Computed values

[PET-MAD-S 1.6 (machine-learned potential)] PtLaBa (P4/nmm, no. 129): lowest zone-centre optic mode frequency (negative when imaginary) = 33.16 cm⁻¹
[MACE-MPA-0 (machine-learned potential)] InFe2Hf (P4/mmm, no. 123): lowest zone-centre optic mode frequency (negative when imaginary) = 98.25 cm⁻¹
[PBEsol] Al4Cu3La2Mg (P-4m2, no. 115): lowest zone-centre optic mode frequency (negative when imaginary) = 81.10 cm⁻¹
[PBEsol] Ba3As2S8 (P-3m1, no. 164): lowest zone-centre optic mode frequency (negative when imaginary) = -57.17 cm⁻¹, absorption edge at α = 10 μm⁻¹ = 2.846 eV, power reflection coefficient at 589 nm = 23.26 %, n at 589 nm = 2.846, extinction coefficient at 589 nm = 0.204, n at 193 nm = 2.074